When AgIrS2 (R-3m) is calculated with HSE06, the calculated E_gap is 1.84 eV.
When Na4Ni5Pd (No. 8) is calculated with HISS, the calculated E_gap is 0.00 eV.
When ZrNb2Si2C5 (R3m) is calculated with PBEsol, the calculated E_gap is 0.00 eV.
When Tl2SCl4IBr (No. 107) is calculated with DD-r2SCANH, the calculated E_gap is 2.74 eV.
When RbCrF6 (No. 148) (under biaxial strain of -2.4% in the (0001) plane) is calculated with HSE06, the calculated E_gap is 2.90 eV.
We ran PBEsol+DMFT on W2IrRh (Cmmm) and found that its calculated E_gap is 0.00 eV.
We ran HSE06 on Lu2Tl2SSe3 (No. 156) and found that its calculated E_gap is 1.48 eV.
When BeCd3Te4 (No. 121) is calculated with WC, the calculated E_gap is 1.04 eV.